La3AgAu3 (space group Imm2, No. 44) by r2SCAN meta-GGA -> R(450 nm) 46 %, R(550 nm) 52 %, R(633 nm) 62 %, R(650 nm) 63 %
La2NiAuZn (space group P21/m, No. 11) by r2SCAN meta-GGA -> R(450 nm) 50 %, R(550 nm) 57 %, R(633 nm) 56 %, R(650 nm) 56 %
La6GeAs2S3 (space group C2/m, No. 12) by r2SCAN+rVV10 -> R(450 nm) 29 %, R(550 nm) 26 %, R(633 nm) 24 %, R(650 nm) 23 %
YV2Ru2 (space group I4/mmm, No. 139) by r2SCAN meta-GGA -> R(450 nm) 53 %, R(550 nm) 49 %, R(633 nm) 49 %, R(650 nm) 49 %